SevenNet-0 (machine-learned potential) gives F_{O} in BiZn2SbO6 (space group R-3) (1-in-18 replacement) a ΔE_sub of -0.51 eV.
r²SCAN+SOC gives the (100) surface of Pt2CuZn (space group I4/mmm) (5.9 Å film) (remark: doubtful: it includes the strain energy of another functional's geometry) a surface energy σ of 1.93 J m⁻².
DFT (r2SCAN) predicts that Si_{C} in Ta3CN2 (space group P-6m2) (25% Si doping) has a N(E) within ~0.4 eV of EF of 0.308 states/eV per atom.
BEEF-vdW gives Nb_{Hf} in ZnCuRhHf (space group F-43m) (1-in-8 replacement) (remark: doubtful: it includes the strain energy of another functional's geometry) a ΔE_sub of 1.01 eV.
hybrid DFT (HSE06) predicts that the (11-20) AlZnAsS surface (space group R3m) (d_slab = 5.9 Å) has a calculated band gap Eg of 1.88 eV.
DFT (PBEsol) predicts that Li_{Ca} in Cu2CaO3 (space group Pmmn) (1-in-8 replacement) has a ΔE_sub of 2.78 eV.
HISS predicts that CaSrGe (space group P31m) has a calculated largest gap near EF of 0.368 eV and a calculated E_LUMO − E_HOMO of 0.368 eV.
DFT (PBEsol) predicts that NiPd2Te6 (space group C2/m) (remark: without LO-TO splitting) has an ω_max(Γ) of 244 cm^-1.
DFT (LDA) gives Sc substituting for Ti in Ti3Sn (space group Pm-3m) (1 in 24) (remark: doubtful: it includes the strain energy of another functional's geometry) a ΔE_sub of -0.10 eV.
DFT (PBEsol) gives GaAlNiCoIr2Hf2 (space group I212121) a N(E) within ~0.4 eV of EF of 0.531 states/eV per atom, a spin polarisation of the electronic states near the Fermi level of 8.68 %, a maximum local spin moment of 1.012 μ_B and a ΔH_mix relative to Hf2Ir2CoNiAl2 (P-4m2) and Hf2Ir2CoNiGa2 (P-4m2) of -2.520 meV per atom.
SCAN+rVV10 gives SnGa6 (space group P4/nbm) (remark: doubtful) a N(E) within ~0.4 eV of EF of 0.364 states/eV per atom.
PET-OMat-S (machine-learned potential) predicts that Zn_{Ni} (site 3 of 4) in Ni7Co2Fe3 (space group Pm) (1-in-14 replacement) has a ΔE_sub of 0.06 eV.
DFT (PBEsol) predicts that the (001) Zr2Hf2C3 surface (space group P-1) (d_slab = 11.2 Å) has a N(E) within ~0.2 eV of EF of 0.649 states/eV per atom.
DFT (LDA) predicts that N_{O} in molybdenum(VI) tetrachloride oxide (MoOCl4) (space group I4) (1-in-4 replacement) (remark: doubtful: it includes the strain energy of another functional's geometry) has a ΔE_sub of 3.88 eV.
r²SCAN+rVV10 predicts that the (100) ZnCu2Au surface (space group I-4m2) (d_slab = 7.5 Å) has a work function φ of 4.65 eV.
HISS predicts that the (100) AlGaIn3Sb5 surface (space group Imm2) (d_slab = 4.5 Å) has an IP of 5.39 eV.